Computed values

Compound	System	Method	Remark	Excess specific resistance relative to the clean boundary [fΩ m²]	RA product [fΩ m²]	R̄ [%]	Ballistic Landauer conductance per unit area [×10¹⁵ S/m²]
Ag at the Σ3 (112) symmetric tilt boundary with a [1-10] tilt axis in fcc iridium	substituting for Ir, 5.52 solute atoms per nm²	LAK + Landauer transport	the same calculation in r2SCAN missed its lab check on pure metals' clean boundaries; may not be converged	0.233	0.836	62.2	0.7440